{"formula": "B2Ca3Pd9Sn", "sg": "P-3m1", "case": "Zr-for-Ca substitution (12-fold site), 1-in-6 replacement", "xc": "GGA-PBEsol", "density of states within about 0.4 eV of the Fermi energy [states/eV per atom]": 0.340}
{"formula": "AsPd2SiSr", "sg": "I4mm", "case": "neutral Pd self-interstitial, 25-atom simulation cell", "xc": "r2SCAN+D3(BJ)", "density of states within about 0.4 eV of the Fermi energy [states/eV per atom]": 0.424}
{"formula": "CIrPdY2", "sg": "P4/mmm", "xc": "HSE12s", "density of states within about 0.4 eV of the Fermi energy [states/eV per atom]": 0.342}
{"formula": "Ge2SbTi5", "sg": "I4/mcm", "case": "neutral Ge vacancy, 32-atom simulation cell", "xc": "r²SCAN", "density of states within about 0.4 eV of the Fermi energy [states/eV per atom]": 0.979}
{"formula": "Ca3Mg2Al7", "sg": "C2/m", "case": "Ga substituting for Al (6-fold site), 1 in 21", "xc": "HSEsol", "density of states within about 0.4 eV of the Fermi energy [states/eV per atom]": 0.357}
{"formula": "C4Hf5N2Zr", "sg": "P3m1", "xc": "rVV10", "density of states within about 0.4 eV of the Fermi energy [states/eV per atom]": 0.176}
{"formula": "MoS6W3", "sg": "Pm", "xc": "SOGGA11", "density of states within about 0.4 eV of the Fermi energy [states/eV per atom]": 0.357, "formation energy referenced to the P21/m phases of Mo2S3 and W2S3 [meV/atom]": -8.541}
{"formula": "PtPd2Ag6", "sg": "C2/m", "xc": "r²SCAN", "density of states within about 0.4 eV of the Fermi energy [states/eV per atom]": 0.281}
{"formula": "AlAs4In3", "sg": "R-3m", "case": "Sn-for-In substitution (site 2 of 2), 1-in-12 replacement", "xc": "DFT-LDA", "density of states within about 0.4 eV of the Fermi energy [states/eV per atom]": 0.471}
{"formula": "D03 triiron silicide", "case": "Au-for-Si substitution, 1-in-8 replacement", "xc": "DFT-LDA", "density of states within about 0.4 eV of the Fermi energy [states/eV per atom]": 1.070, "spin polarisation in the vicinity of the Fermi level [%]": 0.81, "total magnetic moment per cell [μ_B]": 41.34, "maximum site-projected spin moment [μ_B]": 2.492}
{"formula": "Al6CoCu3Ni2", "sg": "Cmmm", "xc": "MS-PBEl", "density of states within about 0.4 eV of the Fermi energy [states/eV per atom]": 0.275, "spin polarisation in the vicinity of the Fermi level [%]": -10.30, "maximum site-projected spin moment [μ_B]": 0.883}
{"formula": "Co3RuTa2", "sg": "R-3m", "xc": "GGA-PBEsol", "density of states within about 0.4 eV of the Fermi energy [states/eV per atom]": 1.387, "spin polarisation in the vicinity of the Fermi level [%]": -2.51, "maximum site-projected spin moment [μ_B]": 0.136}